DFT results

r2SCAN gives Ti2NbPd8 in C2/m a formation energy of -0.5 eV atom⁻¹. HSE06 predicts that V_Ga^{×} (site 1 of 3) in Sr3Ga3N5 in P-1 (calculated in a cell of 44 atoms) has a theoretical widest band gap in the vicinity of the Fermi level of 0.939 eV, a theoretical energy gap between occupied and unoccupied states of 0.939 eV, a cell spin magnetic moment of 3 Bohr magnetons and a largest atomic spin magnetic moment of 0.727 Bohr magnetons. r2SCAN gives V_Bi^{×} in Ga2Sn2Bi in I4/mmm (calculated in a cell of 25 atoms) an average DOS within approximately ±0.4 eV of the Fermi level of 0.478 states/eV per atom. LDA predicts that ZrV3Mo2Ge4 in Amm2 has an average DOS within approximately ±0.4 eV of the Fermi level of 0.857 states/eV per atom. r2SCAN+rVV10 predicts that Fe_Ga (site 1 of 3) in InGa2As3 in Pmm2 (substituted fraction x = 1/8) (remark: doubtful: the moment doesn't fit the electron count, so bands are partly filled on this k-mesh) has a cell spin magnetic moment of 4.889 Bohr magnetons and a largest atomic spin magnetic moment of 3.593 Bohr magnetons. HSE06 gives Pt_Bi^{×} in Pt5InBi in P4/mmm (calculated in a cell of 28 atoms) an average DOS within approximately ±0.4 eV of the Fermi level of 0.456 states/eV per atom. r2SCAN predicts that Al_Y^{×} in YSc2RhAl3Si2 in Amm2 (supercell size: 36 atoms, reference: pure elements) has a ΔE_f of 2.5 eV. r2SCAN+SOC predicts that Ti6MoCu in I4/mmm has an average DOS within approximately ±0.2 eV of the Fermi level of 1.148 states/eV per atom.